Simulation summary

Formula & System & Functional & Remark & Result \\
\hline
α-cristobalite SiO$_{2}$(101) with 2.4 -OSi(CH3)3 nm⁻² and 2.4 OH nm⁻² & etch step (*O)Si(CH3)3 + HF(g) + NH3(g) → (*O)SiF(CH3)2 + CH4(g) + NH3(g) (HF replacing CH3, with NH3 as the proton's relay), lateral cell area of 1.63 nm² & rev-vdW-DF2//r2SCAN+rVV10 & not checked against measurements; a proton is already shared or passed in the adsorbed state & total co-adsorption energy of the two molecules in the initial state, negative for binding -1.48 eV \\
amorphous Si$_{3}$N$_{4}$ surface bearing 4.3 fluorine atoms and 4.3 NH groups per square nanometer & etch step (*N)2(*NH)SiF + HF(g) + NH3(g) → (*N)2SiF2···*NH2 + NH3(g) (HF adding across the Si-N back bond (to *NH), with NH3 as the proton's relay), reactive Si (initial bond lengths to F, N, N, N of 1.59, 1.69, 1.80, 1.84 Å), 1.16 nm² supercell & rev-vdW-DF2//r2SCAN+rVV10 & not checked against measurements; one patch of a glass that a learned potential made; one site of one small amorphous model; the surface is metastable, as it has a lower form & energy change on co-adsorbing the two unreacted molecules (negative means bound) -1.39 eV \\